Calculations on a gain peak (mostly the antisymmetric deformation of CH3 bonded to N; the 3rd highest in wavenumber of 3 such) in the infrared difference spectrum (after less before, reacting groups only, field normal to the surface, 20 cm-1 line width) of the step Hf(NMe2)4 → Hf(NMe2)3* + NMe2* on Ru(0001) with 0.25 ML of O in hcp hollows, (2×2) (computational cell 1.0 nm² in area) with r2SCAN+rVV10 (remark: not checked against measurements; the product may have lower forms) yield an infrared intensity gained (per cell, as that of one line of the same height) of 2.3 km/mol.